DFT results

According to DFT (PBEsol), Al3As2Sb (Imm2, #44) has a frequency of the lowest Γ-point optical mode (negative values denote imaginary frequencies) of 71.28 1/cm.
At the r²SCAN+rVV10 level, GeSb4Se7 (P-3m1, #164) shows a formation energy per atom of -0.26 eV/atom.
At the HSE12+SOC level, B19 WIr (-2.25% (010) biaxial strain) shows an electronic density of states near the Fermi level (within about 0.2 eV) of 0.391 states/eV per atom, a Fermi velocity averaged over the Fermi surface of 6.717 10⁵ m/s, a ΔE vs. the undeformed cell of 37.59 meV/atom and an average in-plane stress (σ_xx + σ_yy)/2 (tensile > 0) of -19.30 GPa.
At the BEEF-vdW level, TiNiRu5 (P4/mmm, #123) shows a V/N of 14.7 Å³/atom.
Experiment gives La3CuGeSe7 (P63) a = 10.62 Å (hexagonal). According to HSE06 hybrid DFT, La3CuGeSe7 (P6_3, #173) has a density of 5.930 g/cm^3, an average nearest-neighbor distance ⟨d_NN⟩ of 2.526 angstrom, an a-axis length of 10.77 angstrom, a unit-cell parameter c of 6.161 angstrom and a mean interatomic distance between germanium and its 4 nearest neighbouring atoms of 2.358 angstrom.
According to MACE-MPA-0 (machine-learned potential), IrPt4 (I4/m, #87) (uniaxial strain ε = +2% along [110]) has a frequency of the lowest Γ-point optical mode (negative values denote imaginary frequencies) of 83.07 1/cm.
At the HSE06 hybrid DFT level, Mg2AlNbO6 (Fm-3m, #225) shows a V/N of 10.7 Å³/atom.
As measured, unstrained MgO (rocksalt, Fm-3m) has an electron mobility of 10 cm²/(V s) (300 K, Hall mobility). At the PBEsol on HSE06 bands + spin-orbit coupling level, MgO (uniaxial strain ε = +2.25% along [111]) shows an electron mobility (directional average, 300 K) of 291.3 cm2/V·s, a longitudinal electron mobility (parallel to stress, 300 K) of 297.1 cm2/V·s and a mean electron mobility transverse to the applied stress at 300 K of 288.4 cm2/V·s.